DFT results

formula; space group; case; functional; remark; result
Ge3Si; P-4m2; +1.5% uniaxial strain along [001]; PBE; -; "strain energy 1.593 meV per atom; applied uniaxial stress (σ > 0 for tension) 1.468 GPa"
NaTl-type NaIn; -; (001) plane strained biaxially by +1.2%; MACE-MPA-0 (machine-learned potential); -; "strain energy 0.420 meV per atom; mean in-plane stress σ_∥ (positive = tensile) 0.220 GPa"
trigonal MgCdS2 (magnesium cadmium sulfide); P3m1; -1.5% [0001] uniaxial strain; PBEsol; -; "strain energy 1.058 meV per atom; applied uniaxial stress (σ > 0 for tension) -0.866 GPa"
cubic boron nitride (BN); F-43m; (001) plane strained biaxially by +1.5%; r²SCAN; -; "strain energy 7.133 meV per atom; mean in-plane stress σ_∥ (positive = tensile) 13.14 GPa"
rhombohedral BaHgO2 (barium mercury oxide); R-3m; (0001) plane strained biaxially by -0.5%; SCAN; -; "strain energy 0.420 meV per atom; mean in-plane stress σ_∥ (positive = tensile) -0.298 GPa"
D022 vanadium trialuminide; I4/mmm; -0.8% [110] uniaxial strain; MACE-MPA-0 (machine-learned potential); -; "strain energy 0.809 meV per atom; applied uniaxial stress (σ > 0 for tension) -2.304 GPa"
rock-salt strontium selenide; Fm-3m; uniaxial strain ∥ [110]: -2.4%, transverse dimensions constant; MACE-MPA-0 (machine-learned potential); -; "strain energy 4.672 meV per atom; applied uniaxial stress (σ > 0 for tension) -2.042 GPa"
indium phosphide (InP); -; +2.4% [110] uniaxial strain; PET-MAD-S 1.6 (machine-learned potential); -; "strain energy 3.305 meV per atom; applied uniaxial stress (σ > 0 for tension) 1.831 GPa"
zinc-blende aluminum phosphide; F-43m; -4.5% (001) biaxial strain, out-of-plane dimension fixed; GFN1-xTB (tight binding); -; "strain energy 47.93 meV per atom; mean in-plane stress σ_∥ (positive = tensile) -8.850 GPa"
antifluorite Li2S; Fm-3m; -3% uniaxial strain along [111], other dimensions held; PBEsol; -; "strain energy 4.385 meV per atom; applied uniaxial stress (σ > 0 for tension) -2.855 GPa"
hexagonal cadmium sulphide; -; (0001) plane strained biaxially by +1%; PBEsol; -; "strain energy 1.207 meV per atom; mean in-plane stress σ_∥ (positive = tensile) 0.942 GPa"
trigonal ScAlN2 (scandium aluminum nitride); P3m1; (0001) plane strained biaxially by -3%; PET-OMat-S (machine-learned potential); -; "strain energy 17.16 meV per atom; mean in-plane stress σ_∥ (positive = tensile) -7.746 GPa"
β-cristobalite silica; I-42d; (001) plane strained biaxially by +1%; PET-OMAD-S+D3(BJ) (machine-learned potential); -; "strain energy 0.324 meV per atom; mean in-plane stress σ_∥ (positive = tensile) 0.351 GPa"
cubic intermetallic Li3Au; Fm-3m; +1.5% [001] uniaxial strain; PET-OMAD-S (machine-learned potential); -; "strain energy 0.087 meV per atom; applied uniaxial stress (σ > 0 for tension) 0.106 GPa"
magnesium oxide (MgO); -; +1.5% [110]/[001] shear strain; PBE+D4; -; "strain energy 1.013 meV per atom; shear stress 2.253 GPa"
zinc oxide (ZnO); -; (0001) plane strained biaxially by -1%; PW91; -; "strain energy 1.882 meV per atom; mean in-plane stress σ_∥ (positive = tensile) -2.188 GPa"
O3-NaScO2; R-3m; (0001) plane strained biaxially by +2%; PW91; -; "strain energy 8.592 meV per atom; mean in-plane stress σ_∥ (positive = tensile) 5.812 GPa"
antifluorite lithium selenide; Fm-3m; +1% [111] uniaxial strain; PBEsol; -; "strain energy 0.373 meV per atom; applied uniaxial stress (σ > 0 for tension) 0.657 GPa"
InAlO3; R3m; +1.2% biaxial strain in the (0001) plane; PBE; -; "strain energy 2.819 meV per atom; mean in-plane stress σ_∥ (positive = tensile) 3.727 GPa"
Li2CN2; I4/mmm; +5.4% shear strain between [100] and [001]; PET-MAD-S 1.6 (machine-learned potential); -; "strain energy 0.997 meV per atom; shear stress 0.487 GPa"
AlB2P2As; I-4m2; +1% uniaxial strain along [001]; PBEsol; -; "strain energy 0.969 meV per atom; applied uniaxial stress (σ > 0 for tension) 2.110 GPa"
zinc-blende GaAs; F-43m; -3% biaxial strain in the (111) plane; MS2; -; "strain energy 23.72 meV per atom; mean in-plane stress σ_∥ (positive = tensile) -6.090 GPa"
K2Te; Fm-3m; +2% uniaxial strain along [001]; WC; -; "strain energy 1.101 meV per atom; applied uniaxial stress (σ > 0 for tension) 0.400 GPa"
tetragonal SnGeSi4; I-4m2; (001) plane strained biaxially by +1.5%; PBEsol; -; "strain energy 4.119 meV per atom; mean in-plane stress σ_∥ (positive = tensile) 1.956 GPa"
beta-magnesium silicide; -; +1% (110) biaxial strain, out-of-plane dimension fixed; r²SCAN; -; "strain energy 1.956 meV per atom; mean in-plane stress σ_∥ (positive = tensile) 1.453 GPa"
L12 Ag3In; -; (001) plane strained biaxially by -1.5%; r²SCAN; doubtful: the k-mesh, or the interpolation on it, may be too coarse; "strain energy -1.144 meV per atom; mean in-plane stress σ_∥ (positive = tensile) -0.258 GPa"
γ-TiAl; P4/mmm; +3% biaxial strain in the (001) plane; r²SCAN; doubtful; strain energy 15.50 meV per atom
rhombohedral GaBAs2; R3m; (0001) plane strained biaxially by -2.25%; r²SCAN; -; "strain energy 12.84 meV per atom; mean in-plane stress σ_∥ (positive = tensile) -5.242 GPa"
tetragonal platinum(II) sulfide (PtS); P4_2/mmc; uniaxial strain ∥ [001]: -2.25%, transverse dimensions constant; PBEsol; -; "strain energy 10.50 meV per atom; applied uniaxial stress (σ > 0 for tension) -7.799 GPa"
zinc-blende beryllium selenide; F-43m; -2.25% (001) biaxial strain, out-of-plane dimension fixed; PET-MAD-S 1.6 (machine-learned potential); -; "strain energy 10.17 meV per atom; mean in-plane stress σ_∥ (positive = tensile) -4.458 GPa"
AlB2-type zirconium diboride; -; (11-20) plane strained biaxially by -1.6%; PET-OMat-S (machine-learned potential); -; "strain energy 9.785 meV per atom; mean in-plane stress σ_∥ (positive = tensile) -9.864 GPa"
antifluorite sodium oxide; -; -3% [001] uniaxial strain; optB88-vdW; -; "strain energy 4.274 meV per atom; applied uniaxial stress (σ > 0 for tension) -3.113 GPa"